DFT results

a free-standing (011) film of 8 cation layers cut from monoclinic (P21/c) HfO2, with 3 HF taken up on each face per 37 Å² cell by r2SCAN on r2SCAN+rVV10 geometries (remark: not checked against measurements) => surface energy per unit area (mean of both faces, relative to the crystal and free HF at 0 K) -0.96 J/m^2, total energy referenced to the bulk monoclinic (P21/c) crystal and isolated HF molecules at T = 0 K -278.7 meV per cation, ΔE_ads per HF vs. the bare slab (exothermic if negative) -2.102 eV
substrate-free ZrO2 film 5 cation layers thick, cut parallel to the (111) plane of the monoclinic P21/c crystal, 49 Å² surface cell, 2 × (one O swapped for 2 F) on each of the top and bottom faces by PBEsol on r2SCAN+rVV10 geometries (remark: not checked against measurements) => surface energy per unit area (mean of both faces, relative to the crystal and free HF and H2O at 0 K) 0.02 J/m^2, energy with respect to the bulk monoclinic (P21/c) phase and isolated HF and H2O molecules at 0 K 5.9 meV per cation, substitution energy per O replaced with 2 F, relative to the clean slab, with HF as reactant and H2O as by-product (negative if exothermic) -1.949 eV, abs(E_vac(top face) − E_vac(bottom face)) 0.00 eV
freestanding (110)-oriented tetragonal Hf0.5Zr0.5O2 (P42/nmc) thin film with a thickness of 6 cation layers, indexed on a 3.6 × 3.6 × 5.2 Å cell, Hf and Zr in alternate planes, in-plane lattice relaxed, with areas as cut, bare by HSE06 on r2SCAN+rVV10 geometries (remark: not checked against measurements) => surface energy per unit area (mean of both faces) 1.72 J/m^2, total energy relative to the bulk m-phase (P21/c) 593.0 meV per cation, ΔE_bulk of the parent phase relative to the m-phase (P21/c) 124.8 meV per cation, abs(E_vac(top face) − E_vac(bottom face)) 0.01 eV
MoSi2, (3 2 -1) free surface, C11b structure, unreconstructed, vicinal to (110), lowest-energy edge termination in PBEsol at midway chemical potentials, whose least coordinated atom is Si with 5 neighbours, stoichiometric by LDA on rescaled PBEsol geometries (remark: not checked against measurements) => surface energy per unit area 2.64 J/m^2
free-standing wz-AlN(10-10) (bulk space group P6_3mc, thickness of 6 cation layers), cell: 2×1, cell area: 31 Å², NH3 uptake: 1 per face per cell by PBEsol on r2SCAN+rVV10 geometries (remark: not checked against measurements) => surface energy per unit area (mean of both faces, relative to the crystal and free NH3 at 0 K) 1.07 J/m^2, energy relative to bulk wurtzite (P63mc) and isolated NH3 at 0 K 171.0 meV per cation, ΔE_ads per NH3 vs. the bare slab (exothermic if negative) -2.478 eV
NiSi (Pnma), (001) facet, outer planes as cut: Ni/Ni/Si/Si at depths of 0.0/0.7/1.3/2.2 Å, axes: 5.2 × 3.4 × 5.6 Å by RPBE//rev-vdW-DF2 (remark: not checked against measurements) => surface energy per unit area (at mid-range chemical potentials) 2.39 J/m^2
IrSi (Pnma), (201) facet, outer planes as cut: Si/Ir/IrSi/IrSi at depths of 0.0/0.4/0.6/1.6 Å, axes: 5.6 × 3.3 × 6.3 Å by rev-vdW-DF2 (remark: not checked against measurements) => surface energy per unit area 2.63 J/m^2
free-standing wz-GaN(10-10) (bulk space group P6_3mc, thickness of 7 cation layers), without adsorbed species by PBEsol on r2SCAN+rVV10 geometries (remark: not checked against measurements) => surface energy per unit area (mean of both faces) 1.77 J/m^2, energy difference ΔE relative to the bulk P63mc wurtzite polymorph 261.0 meV per cation, abs(E_vac(top face) − E_vac(bottom face)) 0.00 eV